SnGeO₄ (I4₁md, #109), +3% biaxial strain in the (001) plane, other dimensions held by PBE0 → theoretical electronic band gap 3.11 eV
LaBi2FeO6 (R3) by SCAN (remark: doubtful: it includes the strain energy of another functional's geometry) → formation energy from the elements -1.87 eV per atom
SiO₂ (silica) (I4₁/amd, #141) by GGA-PBE → lowest q = 0 optical phonon frequency ν_opt (minus sign if imaginary) 332.3 cm-1, mean high-frequency relative permittivity 3.265; vs lab value: SiO2 (amorphous): electronic permittivity 2.15 (high-frequency dielectric constant)
IrRh₂Al (P4/mmm, #123) by SCAN → average vF 4.482 10⁵ m/s
MoSSe (P6̄m2, #187), -2% biaxial strain in the (0001) plane by PBE+D3(BJ) → unit-cell parameter a 3.146 Å, unit cell dimension c 12.49 Å, ρ_calc 6.419 g/cc, mean distance to the closest neighbouring atom 2.452 Å, smallest first-neighbour distance of molybdenum 2.399 Å, longest Mo bond length in the first coordination shell 2.505 Å
δ-tungsten mononitride (P6̄m2, #187), +2% biaxial strain in the (0001) plane by PET-MAD-S 1.6 (machine-learned potential) (remark: without LO-TO splitting) → top zone-centre optical mode 422 cm-1
MgZnO₂ (R3̄m, #166), -4.5% biaxial strain in the (0001) plane by GGA-PBEsol (remark: without LO-TO splitting) → top zone-centre optical mode 579 cm-1
LiBiBr₄ (R3̄m, #166) by vdW-DF-C09 → lowest q = 0 optical phonon frequency ν_opt (minus sign if imaginary) 20.80 cm-1